DFT results

Compound  Symmetry  Theory  Result
BaAg2GeSe2S2  C2  r2SCAN+rVV10  electron density of states mass 0.50 m_e; effective density of conduction states at 300 K 8.8e+18 per cm³; distance to the next conduction band 1.53 eV; hole mass 0.43 m_e; hole density of states mass 0.44 m_e; effective density of valence states at 300 K 7.3e+18 per cm³
SrRh2Ga3  Cmcm  r2SCAN  shear modulus 45.1 GPa; Young's modulus 118 GPa; Poisson ratio 0.31; density 7.46 g/cm³; hydrostatic bulk modulus 99.0 GPa; universal anisotropy index 0.66
Zr6Mn2Pt  Immm  r2SCAN  energy of formation -0.23 eV per atom
BaLa2TeO7  P21/c  r2SCAN  shear modulus 53.6 GPa; Young's modulus 135 GPa; Poisson ratio 0.26; density 6.67 g/cm³; hydrostatic bulk modulus 91.0 GPa; universal anisotropy index 0.30